When an In atom (bonded to 4 O; to 5 O without the defect; 2.40 Å from the defect) at an O vacancy (charge +2; the missing O was bonded to 2 In and 1 Ga; nearest metals Ga at 2.0 Å, In at 2.4 Å, Zn at 2.8 Å, Ga at 2.8 Å and In at 2.8 Å) in amorphous InGaZnO4 of low density (4.75 g/cm³) is calculated with LAK on r2SCAN geometries (remark: such values missed their lab check, which had only other elements; a learned potential made the glass; includes a lasting rearrangement of the glass), the quadrupole coupling C_Q of ¹¹⁵In is -254 MHz.

We ran r²SCAN on an In atom (bonded to 5 O; 2.65 Å from the defect) at interstitial H (charge +1; as a hydroxyl; nearest metals In at 2.6 Å, In at 2.7 Å, Ga at 2.9 Å, In at 3.0 Å and Ga at 3.1 Å) in amorphous phase of In-Ga-Zn-O with 3:1:2 cation stoichiometry (remark: such values missed their lab check, which had only other elements; a learned potential made the glass) and found that its quadrupole coupling C_Q of ¹¹⁵In is -321 MHz and its field-gradient asymmetry η is 0.62.

When an In atom (bonded to 5 O; 3.26 Å from the defect) at interstitial H (charge +1; as a hydroxyl; nearest metals In at 2.4 Å, In at 2.5 Å, In at 2.6 Å, In at 2.8 Å and In at 3.3 Å) in amorphous In-Zn-O with In:Zn = 5:1 is calculated with LAK on r2SCAN geometries (remark: such values missed their lab check, which had only other elements; a learned potential made the glass), the quadrupole coupling C_Q of ¹¹⁵In is 77 MHz.

We ran HSE06 on r2SCAN geometries on an In atom (bonded to 6 O at 2.02 to 2.61 Å) in amorphous In-Ga-O with In:Ga = 1:1 (non-defective cell, melt-quench realization 3) (remark: such values missed their lab check, which had only other elements; a learned potential made the glass) and found that its quadrupole coupling C_Q of ¹¹⁵In is -339 MHz.

When an In atom (bonded to 6 O; 3.59 Å from the defect) at interstitial H (charge -1; as H on metal; nearest metals In at 1.8 Å, In at 2.0 Å, Ga at 2.1 Å, In at 2.6 Å and In at 3.5 Å) in amorphous phase of In-Ga-Zn-O with 4:2:3 cation stoichiometry is calculated with LAK on r2SCAN geometries (remark: such values missed their lab check, which had only other elements; a learned potential made the glass; usually not the lowest form at this charge), the quadrupole coupling C_Q of ¹¹⁵In is 175 MHz.

When an In atom (neighbours O at 2.04, 2.12, 2.23 and 2.28 Å; H at 1.86 Å; nearest metal Zn at 3.09 Å; 1.86 Å from the defect) at an O vacancy holding two H (charge 0; as two H on metals; the missing O was bonded to 3 In and 1 Zn; nearest metals In at 1.9 Å, In at 2.5 Å, In at 2.5 Å, Zn at 2.6 Å and In at 3.6 Å) in amorphous phase of In-Ga-Zn-O with 5:1:3 cation stoichiometry is calculated with HSE06 on r2SCAN geometries (remark: such values missed their lab check, which had only other elements; a learned potential made the glass), the quadrupole coupling C_Q of ¹¹⁵In is -266 MHz and the field-gradient asymmetry η is 0.30.

When an In atom (bonded to 5 O; to 6 O without the defect; 2.39 Å from the defect) at an O vacancy (charge +2; the missing O was bonded to 2 In, 1 Ga and 1 Zn; nearest metals Zn at 2.1 Å, In at 2.4 Å, Ga at 2.5 Å, In at 2.7 Å and Zn at 3.3 Å) in amorphous In-Ga-Zn oxide (In:Ga:Zn = 3:1:1) is calculated with HSE06 on r2SCAN geometries (remark: such values missed their lab check, which had only other elements; a learned potential made the glass; includes a lasting rearrangement of the glass), the quadrupole coupling C_Q of ¹¹⁵In is -164 MHz.

We ran HSE06 on r2SCAN geometries on an In atom (bonded to 5 O at 1.99 to 2.23 Å) in amorphous In-Ga-O with In:Ga = 2:1 (non-defective cell, melt-quench realization 1) (remark: such values missed their lab check, which had only other elements; a learned potential made the glass; the sign means little, as η is near 1) and found that its quadrupole coupling C_Q of ¹¹⁵In is 222 MHz.

When an In atom (bonded to 5 O; 2.52 Å from the defect) at interstitial H (charge -1; as a hydroxyl; nearest metals In at 2.5 Å, Zn at 2.6 Å, Ga at 2.6 Å, In at 2.6 Å and In at 3.0 Å) in amorphous phase of In-Ga-Zn-O with 2:1:1 cation stoichiometry is calculated with LAK on r2SCAN geometries (remark: such values missed their lab check, which had only other elements; a learned potential made the glass; it may ionize in a larger cell; metals trap two of the electrons, and in HSE06 such forms are almost never as stable as charge +1; includes a lasting rearrangement of the glass; the sign means little, as η is near 1), the quadrupole coupling C_Q of ¹¹⁵In is 119 MHz.

When an In atom (with a share of the trapped electrons; neighbours O at 2.16, 2.18 and 2.22 Å; nearest metal In at 2.90 Å; 2.62 Å from the defect) at interstitial H (charge -1; as a hydroxyl; nearest metals In at 2.4 Å, In at 2.5 Å, In at 2.5 Å, In at 2.6 Å and In at 3.1 Å) in amorphous phase of In-Ga-Zn-O with 10:1:1 cation stoichiometry is calculated with r²SCAN (remark: such values missed their lab check, which had only other elements; a learned potential made the glass; it may ionize in a larger cell; metals trap two of the electrons, and in HSE06 such forms are almost never as stable as charge +1; includes a lasting rearrangement of the glass), the quadrupole coupling C_Q of ¹¹⁵In is -214 MHz and the field-gradient asymmetry η is 0.83.

When an In atom (bonded to 6 O; 2.61 Å from the defect) at interstitial H (charge +1; as a hydroxyl; nearest metals Zn at 2.4 Å, Ga at 2.5 Å, In at 2.6 Å, In at 2.9 Å and Ga at 3.0 Å) in amorphous phase of In-Ga-Zn-O with 3:2:1 cation stoichiometry is calculated with r²SCAN (remark: such values missed their lab check, which had only other elements; a learned potential made the glass), the quadrupole coupling C_Q of ¹¹⁵In is -144 MHz and the field-gradient asymmetry η is 0.76.

We ran r2SCAN with semicore states on an In atom (bonded to 7 O at 2.11 to 2.47 Å) in amorphous phase of In-Ga-Zn-O with 2:2:1 cation stoichiometry (non-defective cell, melt-quench realization 2) (remark: such values missed their lab check, which had only other elements; a learned potential made the glass) and found that its quadrupole coupling C_Q of ¹¹⁵In is 228 MHz.

We ran LAK on r2SCAN geometries on an In atom (bonded to 6 O; 3.50 Å from the defect) at an O vacancy (charge +2; the missing O was bonded to 4 In; nearest metals In at 2.4 Å, In at 2.5 Å, In at 2.6 Å, In at 3.1 Å and In at 3.2 Å) in amorphous In-Ga-O with In:Ga = 3:1 (remark: such values missed their lab check, which had only other elements; a learned potential made the glass; includes a lasting rearrangement of the glass) and found that its quadrupole coupling C_Q of ¹¹⁵In is 213 MHz.

We ran r²SCAN on an In atom (bonded to 5 O; 3.78 Å from the defect) at an O vacancy holding one H (charge +1; as H on metal; the missing O was bonded to 3 In and 1 Zn; nearest metals Zn at 1.9 Å, In at 2.2 Å, In at 2.6 Å, In at 2.7 Å and Zn at 2.7 Å) in amorphous In-Zn-O with In:Zn = 1:1 (remark: such values missed their lab check, which had only other elements; a learned potential made the glass; the sign means little, as η is near 1) and found that its quadrupole coupling C_Q of ¹¹⁵In is 221 MHz and its field-gradient asymmetry η is 0.90.

We ran HSE06 on r2SCAN geometries on an In atom (bonded to 5 O at 2.04 to 2.16 Å) in amorphous In-Ga-O with In:Ga = 1:5 (non-defective cell, melt-quench realization 2) (remark: such values missed their lab check, which had only other elements; a learned potential made the glass) and found that its quadrupole coupling C_Q of ¹¹⁵In is 300 MHz.

When an In atom (bonded to 6 O; 3.39 Å from the defect) at an O vacancy holding one H (charge -1; as H on metal; the missing O was bonded to 3 In; nearest metals In at 1.4 Å, In at 1.9 Å, In at 2.3 Å, In at 3.1 Å and In at 3.8 Å) in amorphous In2O3 is calculated with r²SCAN (remark: such values missed their lab check, which had only other elements; a learned potential made the glass; metals trap two of the electrons, and in HSE06 such forms are almost never as stable as charge +1), the quadrupole coupling C_Q of ¹¹⁵In is 275 MHz and the field-gradient asymmetry η is 0.48.